| crystal | case | functional | remark | infrared intensity lost (per cell, as that of one line of the same height) [km/mol] |
|---|---|---|---|---|
| OH-terminated α-cristobalite SiO2(101) with 4.9 single Si-OH groups per nm² | loss peak (mostly the O-H stretch of OH bonded to Hf; the higher in wavenumber of 2 such) in the infrared difference spectrum (after less before, reacting groups only, field normal to the surface, 20 cm-1 line width) of the step Hf-O-H* + SiH(NMe2)3 → Hf-O-SiH(NMe2)2* + HNMe2 (earlier: HfCl4 binds at O-H and loses Cl as HCl, then H2O replaces the grafted group's Cl with OH, releasing HCl (three times)), cell covering 1.6 square nanometres | r2SCAN+rVV10 | not checked against measurements; the product may have lower forms | 100 |